DFT results

WTi (No. 123) / r2SCAN+rVV10 (remark: doubtful: it includes the strain energy of another functional's geometry) / energy relative to the Fd-3m order: 146.2 meV/atom